crystal & symmetry & system & theory & remark & surface formation energy [J/m^2] \\
\hline
AsRhS & Pca2$_{1}$, orthorhombic & (010) face, 11.5 Å slab & LDA & doubtful: it includes the strain energy of another functional's geometry & 1.71 \\
Al$_{2}$AsP & R$\bar{3}$m, rhombohedral & (11$\bar{2}$0) face, 9.0 Å slab & LDA & doubtful: it includes the strain energy of another functional's geometry & 0.96 \\
AgMgSn & F$\bar{4}$3m, cubic & (110) face, 9.1 Å slab & MS-B86bl & doubtful: it includes the strain energy of another functional's geometry & 0.81 \\
Te$_{4}$Tl$_{4}$Zr & C2/m, monoclinic & (110) face, 12.1 Å slab & LDA & doubtful: it includes the strain energy of another functional's geometry & 0.38 \\
Ag$_{2}$Au$_{5}$In$_{3}$ & C2/c, monoclinic & (001) face, 5.2 Å slab & HISS & doubtful: it includes the strain energy of another functional's geometry & 0.71 \\
Au$_{2}$Sn$_{2}$Sr$_{3}$ & C2/m, monoclinic & (001) face, 15.1 Å slab & r2SCAN & - & 0.72 \\
GaInLa$_{2}$ & Fm$\bar{3}$m, cubic & (110) face, 13.5 Å slab & HSE06 & doubtful: it includes the strain energy of another functional's geometry & 0.90 \\
LiNaTe & Pnma, orthorhombic & (010) face, 9.1 Å slab & MACE-MPA-0 (machine-learned potential) & - & 0.40 \\
AuCsPRb & Ama2, orthorhombic & (010) face, 7.6 Å slab & PET-MAD-S 1.6 (machine-learned potential) & - & 0.33 \\
Al$_{2}$Au$_{3}$ & Pnma, orthorhombic & (100) face, 11.9 Å slab & PET-OMat-S (machine-learned potential) & - & 1.03 \\
BeCl$_{3}$Tl & C2/m, monoclinic & (110) face, 13.6 Å slab & PBEsol & - & 0.10 \\
Hf4CoAg & P4/mmm & (110) surface, 6.7 Å film & r2SCAN & doubtful: it includes the strain energy of another functional's geometry & 2.07 \\
B$_{2}$V$_{2}$Zr & I4/mmm, tetragonal & (100) face, 10.2 Å slab & HSE06 & doubtful: it includes the strain energy of another functional's geometry & 3.33 \\
PtRuTa$_{2}$ & C2/m, monoclinic & (001) face, 9.7 Å slab & PET-OMat-S (machine-learned potential) & - & 2.13 \\
Ge$_{2}$Pd$_{2}$Y & I4/mmm, tetragonal & (100) face, 4.2 Å slab & r2SCAN & - & 1.30 \\
Al3B2As5 & I-4m2 & (100) surface, 5.6 Å film & PBEsol & - & 0.87 \\
Hf2NiCu3Ga2 & P3m1 & (11-20) surface, 6.2 Å film & MACE-MPA-0 (machine-learned potential) & - & 1.50 \\
ScAgTe2 & P-421m & (001) surface, 13.7 Å film & HSE06 & - & 0.29 \\
SSbSc$_{2}$ & R3m, rhombohedral & (11$\bar{2}$0) face, 7.4 Å slab & r2SCAN & - & 0.98 \\
CdHg$_{2}$S$_{3}$ & Imm2, orthorhombic & (100) face, 12.4 Å slab & r2SCAN & - & 0.31 \\
Co3Al2B2 & Cmmm & (100) surface, 7.3 Å film & PBEsol & doubtful: the cell's symmetry or starting geometry may have kept it from a lower structure & 2.98 \\
Ag$_{3}$AuLa$_{3}$ & Imm2, orthorhombic & (100) face, 5.6 Å slab & r2SCAN & - & 0.89 \\
AgIn$_{5}$ & P4/mmm, tetragonal & (110) face, 4.6 Å slab & r2SCAN+rVV10 & - & 0.69 \\
N$_{2}$SeTh$_{2}$ & P$\bar{3}$m1, trigonal & (11$\bar{2}$0) face, 6.0 Å slab & r2SCAN+SOC & doubtful: it includes the strain energy of another functional's geometry & 1.25 \\